Calculated properties

Hg1 N2 Si1 [I-42d] / PET-OMAD-S (machine-learned potential) / volume 12 Å³ per atom
Al3 As3 Ga2 P2 [R3m] / r2SCAN / lowest optical phonon at the zone centre (negative if imaginary) 53.93 cm⁻¹ / mean lattice thermal conductivity at 300 K 38.41 W/(m K) / lattice thermal conductivity across the c axis at 300 K 45.97 W/(m K) / mean lattice thermal conductivity at 300 K with a single isotope of each element 39.03 W/(m K)
Ba1 N4 Sn2 Sr1 [I-4] / PET-MAD-S 1.6 (machine-learned potential) / volume 18 Å³ per atom
Au1 Co1 Cu1 Sn1 [P3m1], at 10 GPa / PBEsol / resistivity times mean free path, ρλ (in the basal plane) 10.67 10⁻¹⁶ Ω m² / resistivity times mean free path, ρλ (along c) 14.81 10⁻¹⁶ Ω m²
Sn1 Te5 Zn4 [Imm2] / r2SCAN / computed band gap 1.1 eV
NaAlTe2 [C2] / r2SCAN / hole mass (harmonic mean over directions) 1.198 m_e
B1 Tb2 [R-3m] / r2SCAN / net moment 4.5 μB per atom
Co1 Ni2 Pd1 [R3m], +2.4% biaxial strain in the (0001) plane, other dimensions held / PBEsol (remark: without LO-TO splitting) / top optical phonon 288 cm⁻¹
As3 Ga2 In4 P3 [P3m1], at 4 GPa / PBEsol (remark: without LO-TO splitting) / top optical phonon 380 cm⁻¹
N1 Ti2 Zr1 [Cmmm] / r2SCAN / volume 15 Å³ per atom
Cd1 Pb1 Se4 Sn2 [Pmmm] / LAK / volume 29 Å³ per atom
Co1 Ta2 W1 [Fm-3m] / mBEEF / density of states within about 0.2 eV of the Fermi level 0.543 states/eV per atom / mean Fermi velocity 4.345 10⁵ m/s / spin polarisation near the Fermi level 47.23 % / largest spin moment on one atom 1.440 μB